[r2SCAN meta-GGA] ordered Sn0.25Si0.75 (P-6m2), [0001] axis strained by +1%, remaining dimensions unchanged: mean distance to the nearest neighbour = 2.431 Å, shortest distance from Sn to its first shell of neighbours = 2.535 Å, longest distance from Sn to its first shell of neighbours = 2.626 Å
[r2SCAN meta-GGA] epsilon-FeSi (P213), +3% biaxial strain in the (001) plane, other dimensions held: mean distance to the nearest neighbour = 2.290 Å, shortest distance from Fe to its first shell of neighbours = 2.290 Å, longest distance from Fe to its first shell of neighbours = 2.767 Å
[r2SCAN meta-GGA] intermetallic TiPtPd2 (P4/mmm), same cell size and shape as HfPtPd2: mean distance to the nearest neighbour = 2.805 Å, mean distance from the Ti site to its 12 nearest neighbours = 2.819 Å
[r2SCAN meta-GGA] intermetallic PdPtNi2 (P4/mmm), same cell size and shape as FePtNi2: mean distance to the nearest neighbour = 2.588 Å, mean distance from the Pd site to its 12 nearest neighbours = 2.588 Å
[r2SCAN meta-GGA] BrO6PtRb (P312), same cell size and shape as RbPtO6I: mean distance to the nearest neighbour = 2.000 Å, mean distance from the Br site to its 6 nearest neighbours = 1.869 Å
[r2SCAN meta-GGA] W2GaC (tungsten gallium carbide) (R3m), same cell size and shape as V2GaC: mean distance to the nearest neighbour = 2.211 Å, mean distance from the W site to its 3 nearest neighbours = 2.085 Å
[r2SCAN meta-GGA] BaSrCa2O2Te2 (P3m1), +3.6% biaxial strain in the (0001) plane, other dimensions held: mean distance to the nearest neighbour = 2.519 Å, shortest distance from Te to its first shell of neighbours = 3.049 Å, longest distance from Te to its first shell of neighbours = 3.050 Å
[r2SCAN meta-GGA] As2CdO6Pb (R3), same cell size and shape as CdSb2PbO6: mean distance to the nearest neighbour = 1.878 Å, mean distance from the As site to its 3 nearest neighbours = 1.804 Å
[r²SCAN+D3(BJ)] TiSn2Se6 (titanium tin selenide) (C2/m), same cell size and shape as HfSn2Se6: mean distance to the nearest neighbour = 2.649 Å, mean distance from the Ti site to its 6 nearest neighbours = 2.609 Å
[r2SCAN meta-GGA] InGa2BP4 (R3m), +1% biaxial strain in the (0001) plane, other dimensions held: mean distance to the nearest neighbour = 2.255 Å, shortest distance from B to its first shell of neighbours = 1.958 Å, longest distance from B to its first shell of neighbours = 1.958 Å
[r2SCAN meta-GGA] NaAgF2 (sodium silver fluoride) (P21/m), [100] axis strained by +2%, remaining dimensions unchanged: mean distance to the nearest neighbour = 2.305 Å, shortest distance from Ag to its first shell of neighbours = 2.386 Å, longest distance from Ag to its first shell of neighbours = 2.916 Å
[r2SCAN meta-GGA] LaCr2Si2C (P4/mmm), +1% uniaxial strain along [001], other dimensions held: mean distance to the nearest neighbour = 2.275 Å, shortest distance from Si to its first shell of neighbours = 2.453 Å, longest distance from Si to its first shell of neighbours = 3.165 Å
[r2SCAN meta-GGA] Ag2Bi2S3Se (C2), same cell size and shape as Ag2Tl2S3Se: mean distance to the nearest neighbour = 2.530 Å, mean distance from the Bi site to its 4 nearest neighbours = 2.714 Å
[r2SCAN meta-GGA] trigonal BaSi2, shear strain of +3.6% between the [0001] and [1-100] directions: mean distance to the nearest neighbour = 2.717 Å, shortest distance from Si to its first shell of neighbours = 2.434 Å, longest distance from Si to its first shell of neighbours = 2.455 Å
[HSE06 hybrid DFT] Sr6Bi3IBr2 (C2/m), +4.5% biaxial strain in the (001) plane, other dimensions held: mean distance to the nearest neighbour = 3.424 Å, shortest distance from Sr to its first shell of neighbours = 3.343 Å, longest distance from Sr to its first shell of neighbours = 3.697 Å
[r2SCAN meta-GGA] intermetallic MgAlIn2 (I-4m2), (001) plane strained biaxially by +3%, remaining dimensions unchanged: mean distance to the nearest neighbour = 3.181 Å, shortest distance from Mg to its first shell of neighbours = 3.181 Å, longest distance from Mg to its first shell of neighbours = 3.222 Å
[r2SCAN meta-GGA] ZrMoN2 (Pmmn), on the lattice of ZrTiN2: mean distance to the nearest neighbour = 2.190 Å, mean distance from the Mo site to its 6 nearest neighbours = 2.205 Å
[r2SCAN meta-GGA] IrRh5Ni3 (P31m), on the lattice of Co5IrNi3: mean distance to the nearest neighbour = 2.460 Å, mean distance from the Rh site to its 12 nearest neighbours = 2.522 Å
[HSE06 hybrid DFT] Cs3FI2 (P-3m1), same cell size and shape as Cs3FBr2: mean distance to the nearest neighbour = 3.382 Å, mean distance from the I site to its 6 nearest neighbours = 3.669 Å
[r2SCAN meta-GGA] intermetallic Pt4CuAl3 (P4/mmm), same cell size and shape as Ni4CuAl3: mean distance to the nearest neighbour = 2.450 Å, mean distance from the Pt site to its 8 nearest neighbours = 2.463 Å
[r²SCAN+D3(BJ)] HfS4Se2V2 (P-3m1), same cell size and shape as HfZr2S4Se2: mean distance to the nearest neighbour = 2.504 Å, mean distance from the V site to its 6 nearest neighbours = 2.511 Å
[r2SCAN meta-GGA] BrCl3Cs2I2Sn (Fmm2), (100) plane strained biaxially by +3%, remaining dimensions unchanged: mean distance to the nearest neighbour = 2.905 Å, shortest distance from Cs to its first shell of neighbours = 3.939 Å, longest distance from Cs to its first shell of neighbours = 4.154 Å
[r2SCAN meta-GGA] V6N (P-31m), on the lattice of Mn6N: mean distance to the nearest neighbour = 1.853 Å, mean distance from the V site to its first shell of neighbours = 1.853 Å
[r2SCAN meta-GGA] intermetallic ZrAgAu4 (F-43m), same cell size and shape as ZrAgCu4: mean distance to the nearest neighbour = 2.592 Å, mean distance from the Au site to its 6 nearest neighbours = 2.452 Å
[r2SCAN meta-GGA] As3GaIn3Sb (Pmm2), same cell size and shape as In3GaP3Sb: mean distance to the nearest neighbour = 2.522 Å, mean distance from the As site to its 4 nearest neighbours = 2.536 Å
[r2SCAN meta-GGA] BCa2Co2Si (Immm), (100) plane strained biaxially by -3%, remaining dimensions unchanged: mean distance to the nearest neighbour = 2.129 Å, shortest distance from B to its first shell of neighbours = 1.769 Å, longest distance from B to its first shell of neighbours = 1.769 Å
[HSE06 hybrid DFT] Ca2Ge2HfO10Zr (P-1): mean distance to the nearest neighbour = 1.882 Å, lattice constant c = 7.474 Å, mean distance from Hf to its 6 nearest neighbours = 2.079 Å, mean distance from Zr to its 6 nearest neighbours = 2.092 Å
[r2SCAN meta-GGA] Mg2HgZnSe4 (magnesium mercury zinc selenide) (P3m1), same cell size and shape as Mg2HgZnS4: mean distance to the nearest neighbour = 2.427 Å, mean distance from the Se site to its 4 nearest neighbours = 2.454 Å
[r2SCAN meta-GGA] SrCuO2 (Cmcm), +2.4% shear strain between [010] and [001]: mean distance to the nearest neighbour = 2.035 Å, shortest distance from Sr to its first shell of neighbours = 2.483 Å, longest distance from Sr to its first shell of neighbours = 2.679 Å
[r2SCAN meta-GGA] intermetallic Ti2Co3Al (R-3m), same cell size and shape as Sc2Co3Al: mean distance to the nearest neighbour = 2.516 Å, mean distance from the Ti site to its 16 nearest neighbours = 2.915 Å
[r2SCAN meta-GGA] Nb2TiSiC4 (P3m1), +3% shear strain between [1-100] and [0001]: mean distance to the nearest neighbour = 1.995 Å, shortest distance from Nb to its first shell of neighbours = 2.058 Å, longest distance from Nb to its first shell of neighbours = 2.087 Å
[r2SCAN meta-GGA] ordered Ba0.5Ca0.5Se (R-3m), same cell size and shape as BaCaTe2: mean distance to the nearest neighbour = 3.316 Å, mean distance from the Se site to its 6 nearest neighbours = 3.366 Å